DFT results

compound	system	theory	remark	core-electron binding energy shift ΔCEBE of In 3d from the In mean in the defect-free film [eV]
amorphous InGaZnO4 of low density (5.24 g/cm³)	In atom (with a share of the trapped electrons; neighbours O at 2.09, 2.14 and 2.18 Å; nearest metal In at 2.90 Å; 3.9 Å from the defect) at an O vacancy holding one H (charge -1; as H on metal; the missing O was bonded to 2 Ga and 1 Zn; nearest metals Ga at 1.8 Å, Ga at 1.9 Å, Zn at 2.4 Å, Zn at 3.1 Å and Zn at 3.3 Å)	r2SCAN ΔSCF	not checked against measurements; a learned potential made the glass; metals trap two of the electrons, and in HSE06 such forms are almost never as stable as charge +1; without the cell's charged background, about 0.2 eV higher per unit of positive charge	-0.55